First-principles data

Formula; System; Functional; Remark; Result
Si(111), with one H on each top Si atom; etch step (*Si)3SiH + H2O(g) + H2O(g) → (*Si)3Si(OH) + H2(g) + H2O(g) (H2O replacing H, with a second H2O as the proton's relay), 1.15 nm² cell; r²SCAN+rVV10; -; "ZPE correction to Ea (from the adsorbed state) -0.08 eV; ZPE correction to the transition-state energy (vs. separated reactants) 0.06 eV; zero-point correction to the co-adsorption energy of both molecules before reaction 0.14 eV; reaction ZPE change, ΔZPE_rxn (separated products minus separated reactants) -0.14 eV"
low-cristobalite SiO2(101) surface with 4.9 F per 100 Å²; etch step (*O)3SiF + FNO(g) → (*O)2SiF2 + *ONO (FNO breaking the Si-O back bond), A_cell = 1.63 nm²; r²SCAN+rVV10; -; "barrier ZPE correction (referenced to the adsorbed initial state) 0.01 eV; zero-point energy correction to the TS energy with respect to the isolated reactants 0.03 eV; ZPE correction to the reactant adsorption energy 0.02 eV; ΔZPE of reaction, from isolated reactants to product 0.04 eV"
Si0.5Ge0.5(100)-(2×1) surface, each dimer atom capped by one F; etch step F2(g) → F (on a further Si) + F (on its neighbour Si and a further Ge), with the surface's Si-Ge parted (the first reaction of F2 near the Si-Ge dimer bond of (*Ge)(*GeF)(*Si)SiF), initial Si site coordination: 1 F at 1.59 Å + 1 Si at 2.36 Å + 2 Ge at 2.39/2.47 Å, A_cell = 1.22 nm²; r²SCAN+rVV10; one random arrangement of the alloy; "ZPE correction to Ea (from the adsorbed state) -0.02 eV; ZPE correction to the transition-state energy (vs. separated reactants) 0.01 eV; zero-point correction to the adsorption energy before reaction 0.03 eV; ΔZPE of reaction (separated reactants → product) 0.05 eV"
otherwise clean Ge(001)-2×1 under −3.0% in-plane strain; reaction Cl* + H* → HCl(g) (recombinative desorption) at neighbouring atoms of two dimers in one row (Ge-Cl and Ge-H), in-plane supercell area 2.41 nm²; r²SCAN+rVV10; -; ZPVE correction to the activation barrier -0.06 eV
Ge(001) surface with a 2×1 surface unit cell and H termination; "reaction PH3(g) + H* → PH2* + H2(g) (exchange with a surface group; the two bonds swap partners) at a surface Sn atom next to Ge, in-plane supercell area 2.56 nm²"; r²SCAN+rVV10; -; "zero-point vibrational contribution to the activation energy out of the adsorbed precursor state -0.07 eV; ZPE correction to the transition state energy, referenced to the separated reactants -0.03 eV; zero-point energy correction to the adsorption energy before reaction 0.04 eV; difference in zero-point energy between the separated products and the separated reactants (products minus reactants) -0.08 eV"
amorphous InGaZnO4 with 6.9 OH per nm²; "reaction O-H* + O-SiCl3* → (O)2SiCl2* + HCl (later ligand exchange; following O-H* + SiCl4 → O-SiCl3* + HCl; the grafted Si is bonded to one O of the surface), 1.16 nm² cell"; r²SCAN+rVV10; one patch of a glass that a learned potential made; ZPVE correction to the activation barrier 0.03 eV
Si3N4(0001) (β phase) covered by NH2 at 6.0 per nm² and NH at 6.0 per nm²; "etch step (*N)Si(OH)3 + H2O(g) → *NH + Si(OH)4(g) (H2O breaking the last Si-N back bond; once the site has reacted with 2 H2O), 1.50 nm² slab cell"; r²SCAN+rVV10; -; "ZPE correction to Ea (from the adsorbed state) -0.08 eV; ZPE correction to the transition-state energy (vs. separated reactants) 0.02 eV; zero-point correction to the adsorption energy before reaction 0.1 eV; reaction ZPE change, ΔZPE_rxn (separated products minus separated reactants) 0.04 eV"
GaAs(110), with one OH on each top Ga and one H on each top As; etch step *Ga + *OH + HF(g) + H2O(g) → *Ga-F + H2O(g) + H2O(g) (HF turning OH into H2O, with H2O as the proton's relay), 1.35 nm² cell; r²SCAN+rVV10; the surface is metastable, as it has a lower form; "ZPE correction to Ea (from the adsorbed state) -0.02 eV; ZPE correction to the transition-state energy (vs. separated reactants) 0.19 eV; zero-point correction to the co-adsorption energy of both molecules before reaction 0.21 eV; reaction ZPE change, ΔZPE_rxn (separated products minus separated reactants) 0.04 eV"
hydrogen-covered silicon (001)-2×1 surface with a single carbon atom in the nearest like top-layer site without a bond to the reaction site; reaction H* + H* → H2(g) (recombinative desorption) at the two atoms of one dimer (Si-H and Si-H), in-plane supercell area 2.36 nm²; r²SCAN+rVV10; -; "ZPVE correction to the activation barrier -0.09 eV; zero-point correction to ΔE_rxn, to the separated products -0.16 eV"